DFT results

H⁺ fragment ion production via e⁻ + SiH₃(OCH₂CF₃) → SiH₂(OCH₂CF₃) + H⁺ + 2e⁻ in the gas phase; B2GP-PLYP-D3(BJ)//ωB97X-D3(BJ) (remark: not checked against measurements); reaction threshold energy from thermochemistry at 0 K 17.43 eV
hexagonal Ru (elemental ruthenium) [P6₃/mmc], I1 stacking fault on (0001), under 3% compressive strain along the plane's normal, counting the work against that constant stress; LDA on r²SCAN geometries (remark: not checked against measurements); fault energy per unit area 448 mJ/m²
Mo substituting for Si at the coincidence interface of tetragonal MoSi2(110) with bcc Ta(110), one antisite atom per 1.06 nm², matched at 3:7 surface cells, rotated by 24.7°, Ta strained by 1.4% and -3.1%; DFT-r2SCAN (remark: this method missed its lab check; an idealized interface, with no sites tried inside the Ta; the conductor would break within itself first); Rice–Wang cohesion change ΔW_sep per antisite atom on the MoSi₂ fracture surface (negative means embrittling, positive means strengthening) -0.97 eV; areal change in work of separation, antisite atom on the MoSi₂ fracture surface -0.15 J/m^2
otherwise clean GaAs(001)-c(4×4)α, reaction AsH3(g) + CH3* → AsH2* + CH4(g) (exchange with a surface group; the molecule's H atom bonds to the surface group's C atom, and the rest of the molecule stays on the surface) at a surface Ga atom, a neighbouring As bears H, the dimer is the middle one of its block, 1.28 nm² cell; r²SCAN+rVV10; ΔE_ZPE of the intrinsic activation barrier (adsorbed state → TS) -0.07 eV; zero-point energy correction to the transition-state energy relative to the separated reactants -0.02 eV; change in the pre-reaction adsorption energy on including ZPE 0.05 eV; ZPE correction to the reaction energy, separated reactants → separated products 0.06 eV
unsupported (101) nanosheet comprising 6 cationic layers of orthorhombic Pca21-HfO₂, polar axis c, with 3 H2O taken up on each face and 1 × (H⁺ taken off on the positive face and H⁺ added on the negative face) per 36 Å² cell; one-shot HSE06 on r²SCAN+rVV10 orbitals and geometries (remark: not checked against measurements); surface formation energy (mean of both faces, relative to the crystal and free H2O at 0 K) 0.0 J/m^2; formation energy relative to monoclinic P21/c bulk and gas-phase H₂O at 0 K 60.9 meV per cation; bulk energy of the parent phase with respect to monoclinic P21/c bulk 71.9 meV per cation; H₂O uptake energy per cell with respect to the clean slab (negative values favor uptake) -8.913 eV
cubic Ir (iridium) [Fm3̄m], randomly placed interstitial N atoms, 2.9 per 100 lattice sites; DFT-PBEsol; density of states at the Fermi level 0.90 states/(eV atom)
BaPb [Cmcm], r2SCAN structure, axes c < a < b; r²SCAN + Boltzmann transport with a constant relaxation time (remark: this method missed its lab check on Hall coefficients for a constant mean free path; a component's sign depends on the scattering that is assumed; so anisotropic that a polycrystal's value can lie far from the mean); low-field Hall coefficient R_0 for H ∥ a at T = 295 K -34.7 ×10⁻¹⁰ m³/C; low-field ordinary Hall constant at 295 K for a field applied along the b direction (positive if hole-like) 5.94 ×10⁻¹⁰ m³/C; initial slope dρ_H/dB of the ordinary Hall resistivity at 295 K for B ∥ c (negative if electron-like) -25.6 ×10⁻¹⁰ m³/C; low-field ordinary Hall constant at 295 K, averaged over field directions (positive if hole-like) -18.1 ×10⁻¹⁰ m³/C
ZrCl₄ + SiCl₂ → Zr(SiCl₃)Cl₃ (insertion, gas phase); PBE0-D3(BJ)//ωB97X-D3(BJ) (remark: the same calculation in ωB97M-V missed its lab check on transition metals' reaction enthalpies; the bond is only partly broken in the product); ΔH of reaction at 298 K -57.9 kJ mol⁻¹